Computed values

Q: What does r2SCAN+rVV10 give for RbAu2Sb2 (C2/m)?
A: The formation energy is -0.3 eV per atom.

Task: estimate the r2SCAN result for HfTi3N2 (Amm2).
Answer: cell volume per atom 13 Å³ per atom